bare WC(0001), ending in W, recoil ejection of W from the surface, one trajectory with 13.21 eV imparted along the outward normal to the topmost atom, W, held to the surface by 3 W-C bonds, 0.88 nm² surface cell at 0 K by r2SCAN molecular dynamics -> W restoring force (t = 173.84 fs) 1.11 eV/Å, W restoring force (t = 231.03 fs) 0.44 eV/Å, W restoring force (t = 303.81 fs) 0.24 eV/Å